DFT results

1. ZnHg4Se5 in I-4m2: Stillinger-Weber (force field) (remark: without LO-TO splitting) top zone-centre optical mode 301 1/cm
2. Al4PNSb2 in Amm2: DFT (r2SCAN) (remark: without LO-TO splitting) top zone-centre optical mode 538 1/cm
3. AgRu7 in P4/mmm: HSE12 (remark: without LO-TO splitting) top zone-centre optical mode 252 1/cm
4. CsMgAs in P4/nmm: PET-OMAD-S (machine-learned potential) (remark: without LO-TO splitting) top zone-centre optical mode 279 1/cm
5. RuPtNiAl3 in P4mm: DFT-PBEsol (remark: without LO-TO splitting) top zone-centre optical mode 407 1/cm
6. CuAgB2S2Se2 in C2, biaxial ε∥ = +0.8%, (010) plane: DFT-PBEsol (remark: without LO-TO splitting) top zone-centre optical mode 642 1/cm
7. SbNS in P2_1/c: rVV10 (remark: without LO-TO splitting) top zone-centre optical mode 2298 1/cm
8. BiSb3STe5 in Pm, uniaxially strained by -1.2% along [001]: rVV10 (remark: doubtful: differences from other cells or methods may come from unequal k-meshes, smearings or other settings; without LO-TO splitting) top zone-centre optical mode 165 1/cm
9. barium diazenide in I4/mmm: PET-OMAD-S (machine-learned potential) (remark: without LO-TO splitting) top zone-centre optical mode 1581 1/cm
10. Ti2ZnN MAX phase, biaxial ε∥ = +2%, (0001) plane: DFT (LDA) (remark: without LO-TO splitting) top zone-centre optical mode 630 1/cm
11. lithium tellurite in P321: r2SCAN+D3(BJ) (remark: without LO-TO splitting) top zone-centre optical mode 765 1/cm
12. InGaSbAs in P4/nmm: PET-MAD-S 1.6 (machine-learned potential) (remark: without LO-TO splitting) top zone-centre optical mode 167 1/cm
13. TiAs2O6F2 in P-3: HSE06+D3(BJ) (remark: without LO-TO splitting) top zone-centre optical mode 999 1/cm
14. CrFeCoSi in F-43m: DFT (r2SCAN) (remark: without LO-TO splitting) top zone-centre optical mode 337 1/cm
15. MgLiCuSnS4 in I-4, biaxial ε∥ = +1%, (001) plane: DFT (r2SCAN) (remark: without LO-TO splitting) top zone-centre optical mode 377 1/cm
16. Ba2HfZrO6 in Fm-3m: BEEF-vdW (remark: without LO-TO splitting) top zone-centre optical mode 777 1/cm